First-principles data

Compound & Space group & System & Method & Remark & Formation energy per atom [eV atom⁻¹] \\
\hline
Co1 Fe1 Ru4 Sc6 & #123 & periodic 1/1 multilayer & DFT-r2SCAN & doubtful: it includes the strain energy of another functional's geometry & -0.42 \\
Cd2 Pb2 S3 Se1 & #160 & - & DFT-r2SCAN & - & -0.67 \\
Ge4 Lu1 Mn2 Ru2 Sc1 & #21 & - & optPBE-vdW & doubtful: it includes the strain energy of another functional's geometry & -0.45 \\
Ni1 Pt1 Ta1 & #38 & periodic 1/1 multilayer & SevenNet-l3i5 (machine-learned potential) & - & -0.55 \\
As2 Cu1 La2 Ni1 & #187 & - & r²SCAN+rVV10 & - & -1.13 \\
C1 N1 Zr6 & #149 & - & DFT (LDA) & doubtful: it includes the strain energy of another functional's geometry & -0.75 \\
Hf1 O2 Ti1 Y6 & #51 & periodic 2/2 multilayer & DFT-PBEsol & - & -1.10 \\
Ca1 N1 Rh1 Si1 & #129 & - & DFT-PBEsol & - & -1.13 \\
In1 Mg2 Nb2 Ti1 & #8 & periodic 2/2 multilayer & DFT-r2SCAN & doubtful: it includes the strain energy of another functional's geometry & 0.09 \\
Mo2RhCu5 & Amm2 & - & DFT-PBEsol & - & 0.25 \\
Ag2 Fe1 Hf1 Zn2 & #44 & periodic 1/1 multilayer & AM05 & doubtful: it includes the strain energy of another functional's geometry & 0.09 \\
Al1 In1 Sb2 & #186 & - & MS0 & doubtful: it includes the strain energy of another functional's geometry & 0.03 \\
LaCuHg2 & Cmcm & - & DFT-r2SCAN & - & -0.31 \\
Pb1 Sn1 Ti6 & #200 & periodic 1/1 multilayer & r²SCAN+rVV10 & - & -0.25 \\
Ca1 H2 Li4 P2 Pb1 & #12 & periodic 2/2 multilayer & DFT-r2SCAN & - & -0.58 \\
As1 P1 Ru3 & #156 & periodic 1/1 multilayer & RPA@r²SCAN & - & -0.25 \\
Ge1 Na2 O3 & #36 & - & SOGGA & - & -1.81 \\
FePtNiCu & I-4m2 & - & DFT-r2SCAN & - & -0.21 \\
Ba2 Cu3 Mg1 P4 & #115 & - & DFT (LDA) & doubtful: it includes the strain energy of another functional's geometry & -0.67 \\
La4MgAgPb2 & P4/mmm & 1 + 1 superlattice & DFT-r2SCAN & - & -0.50 \\
beta-NiMn & - & - & PET-OMat-S (machine-learned potential) & - & -0.07 \\
Au1 Ni4 Sc1 & #216 & - & SevenNet-0 (machine-learned potential) & - & -0.40 \\
Cu4 Ge1 S2 Sn1 Te4 & #31 & periodic 2/2 multilayer & DFT-r2SCAN & - & -0.21 \\
Co4 Fe1 & #166 & - & DFT-HSE06 & doubtful: it includes the strain energy of another functional's geometry & -0.08 \\